Calculated properties

| formula | space group | case | method | defect formation energy [eV] |
|---|---|---|---|---|
| VGd2O2Se2 | C2/m | neutral vanadium vacancy (Vac_V), V-rich | r²SCAN | 1.68 |
| Hf2CN | R-3m | neutral Hf vacancy (V_Hf), Hf-rich | r²SCAN | 4.64 |
| Li4Be3V3O12Cl | P-43n | neutral O vacancy, O-rich | r2SCAN+U | 5.81 |
| WMoO6 | P21/c | neutral O vacancy, O-rich | r²SCAN | 2.94 |
| Rh11Gd5 | P3m1 | neutral Rh vacancy (V_Rh), Rh-rich | r²SCAN | 0.39 |
| Ti2W2AlC3 | P-6m2 | neutral Al vacancy, Al-rich | r²SCAN | 2.75 |
| Be2Pt3Th | P6/mmm | neutral Pt vacancy (V_Pt), Pt-rich | r²SCAN | 2.84 |
| ordered Fe3Ga0.5Al0.5 | Cmmm | neutral Fe vacancy (V_Fe), Fe-rich | r²SCAN | 1.68 |